Simulation summary

Compound	Case	Functional	Remark	Result
hydroxylated anatase TiO2(001) at a terminal OH coverage of 4.7 nm⁻²	F atom (bonded to Ti of the surface) of intact adsorbed ClF3, adsorbed at a surface density of 0.78 × 10¹⁴ per cm²	r2SCAN+rVV10	the real surface's full reconstruction is left out; partly dissociated, with a bond stretched by over 18%	bond length F-Ti (to the surface) 1.92 Å; height above the adsorbate-free surface's top heavy atom 0.3 Å
amorphous HfO2 with 6.7 OH groups/nm²	F atom (bonded to Ti; accepting an H bond from O; one of 3 alike) of intact adsorbed TiF4, adsorbed at a surface density of 0.84 × 10¹⁴ per cm²	r2SCAN+rVV10	one small patch, and a learned potential made the glass; partly dissociated, with a bond stretched by over 18%; a bond of the surface opens	bond length F-Ti 1.83 Å; hydrogen-bond length from H to its acceptor (accepted from O) 1.74 Å; height above the adsorbate-free surface's top heavy atom 0.2 Å